GaN (gallium mononitride), P_Ga defect, charge +2, C3v symmetry, local vibrational mode: the 3rd highest of 5, mainly a stretch of N-P; PBEsol at r2SCAN's lattice (remark: may lie within the host's longitudinal optical band); harmonic wavenumber: 767 cm-1
non-crystalline SiO2 carrying 4.1 Si-CH3 terminations per nm² of surface, C atom (in C6H10; bonded to 2 C, and to Si of the surface) of reacted 3-hexyne (turned into C7H13 (with CH3 from the slab, on Si)), coverage 0.69 per nm²; r2SCAN ΔSCF on r2SCAN+rVV10 geometries (remark: its lab check passed, but had no case like this; one small patch, and a learned potential made the glass; other products may be lower); core-level C 1s binding energy (from the vacuum level of the adsorbate-free surface, calibrated to one measured line): 288.56 eV
one Pb atom on free-standing graphene with a trivacancy; HSE06+rVV10 on r2SCAN+rVV10 geometries (remark: not checked against measurements; leaving the opening costs more); barrier to pass through the sheet from where it lands: 1.47 eV
an isolated pair of neutral Se and I atoms, lowest electronic state found, spin-unrestricted; scalar-relativistic r2SCAN; net number of unpaired spins (0.7 Å apart): 3; net number of unpaired spins (0.8 Å apart): 1; net number of unpaired spins (0.9 Å apart): 1; net number of unpaired spins (1 Å apart): 1; net number of unpaired spins (1.1 Å apart): 1; net number of unpaired spins (1.2 Å apart): 1
AlHCl2* → AlHCl* + Cl* on Al/Co-terminated CoAl(110); harmonic transition-state theory on rev-vdW-DF2 (remark: this method missed its lab check on barriers); log10 of the forward rate constant in s⁻¹ (200 °C): 11.1; log10 of the forward rate constant in s⁻¹ (300 °C): 11.3; log10 of the forward rate constant in s⁻¹ (400 °C): 11.5; log10 of the backward rate constant in s⁻¹ (300 °C, per site at unit coverages): 8.8; log10 of the reaction probability per collision from the gas (300 °C): 0.0
pristine Ir(111), surface Ir atom (bonded to H and 9 Ir, and to 2 B of the adsorbate; 0.2 Å above the adsorbate-free surface's top heavy atom) beside reacted B2H6 (split into B2H3 (on Ir) and 3 × H (on Ir)), coverage 0.98 per nm²; r2SCAN+rVV10 (remark: other products may be lower); bond length Ir-H: 1.84 Å; shortest bond length Ir-Ir: 2.71 Å; longest bond length Ir-Ir: 2.81 Å; shortest bond length Ir-B (to the adsorbate): 2.14 Å; longest bond length Ir-B (to the adsorbate): 2.15 Å
Ta(HCl)(NH)Cl2* on the N-terminated ε-TaN(10-11) surface; RPBE//rev-vdW-DF2 (remark: the same calculation in rev-vdW-DF2 missed its lab check; some starts fell apart, so it may be short-lived); formation energy (against Ta(s), HCl(g), NH3(g) and H2(g)): -4.40 eV
P42/nmc tetragonal HfO2, Mg on 6.25% of cation sites, compensating O vacancies on 3.12% of O sites, stress-free, one quasi-random Hf30Mg2O62 cell; HSE06 on r2SCAN+rVV10 geometries (remark: the same calculation in r2SCAN+rVV10 missed its lab check; the tetragonal cell is distorted, and is tetragonal only on average); energy relative to the polar Pca21 phase: 13.2 meV per formula unit
gaseous BMeF2; PBE0-D3(BJ); dipole moment: 1.69 D; HOMO energy: -10.28 eV; calculated HOMO-LUMO gap: 10.04 eV; zero-point energy: 120.9 kJ/mol; standard entropy at 298 K: 289 J/(mol K); harmonic wavenumber of the strongest infrared band: 1387 cm-1
splitting of SiI2OH* into SiI2* and OH* on the tetragonal MoSi2(112) surface with silicon as the outermost layer; harmonic transition-state theory on rev-vdW-DF2 (remark: this method missed its lab check on barriers; the saddle is mainly another motion than the bond's breaking); log10 of the forward rate constant in s⁻¹ (200 °C): 10.7; log10 of the forward rate constant in s⁻¹ (300 °C): 11.0; log10 of the forward rate constant in s⁻¹ (400 °C): 11.2
Al3Sc in Pm-3m, free-standing 0.78 nm diameter [111] nanowire, 20 atoms per repeat, as Al15Sc5; RPBE on rescaled r2SCAN geometries (remark: run without spin, though it may be magnetic); density of states at the Fermi level: 0.550 states/(eV atom)
the reaction Al(N(CH3)2)2* + TiCl4* → Al(N(CH3)2)2Cl* + TiCl3* on Al-terminated γ-TiAl(110); harmonic transition-state theory on optB88-vdW//rev-vdW-DF2 (remark: the same calculation in rev-vdW-DF2 missed its lab check on barriers; the program warned about an electronic state; close to its periodic image, so may depend on the cell's size); log10 of the backward rate constant in s⁻¹ (300 °C, per site at unit coverages): 10.3
bare Cu(111), reaction [C6H6N]* + TaCl5 → Cl* + [C6H6N]TaCl4 at a full inhibitor layer of aniline (bound by aniline → C6H6N* + ½ H2; 5.4 per nm²), less one molecule per cell,, 1.48 nm² cell; r2SCAN+rVV10 (remark: not checked against measurements); reaction energy (from the separated reactants to the separated products): -0.77 eV
epitaxial Co strained to the in-plane lattice of Mo(100); r2SCAN+rVV10 (remark: this method missed its lab check on wetting; the slab's magnetism may be an artefact; the reference is hcp Co, though this method puts fcc lower); energy per atom to add monolayer 1 from the unstrained bulk metal (negative if it wets): -0.31 eV; energy per atom to add monolayer 2 from the unstrained bulk metal: 0.05 eV; energy per atom to add monolayer 3 from the unstrained bulk metal: 0.21 eV; change in surface energy from the first monolayer, against the bulk metal: -0.50 J/m²
gas-phase dissociative electron attachment e⁻ + BH2(NEtMe) → BH2⁻ + NEtMe; PBE0-D3(BJ)//ωB97X-D3(BJ) (remark: not checked against measurements; a ground state's spin is unsure); thermochemical threshold energy at 0 K: 5.07 eV
SiC in F-43m, N on C's site at the antiphase boundary on (110), after sliding sideways from the ideal structure, charge +1; r²SCAN (remark: not checked against measurements; the reference site may not be converged); segregation energy (on the site nearest the fault plane, negative if bound): 0.723 eV; segregation energy (on the lowest site near the fault, negative if bound): -0.057 eV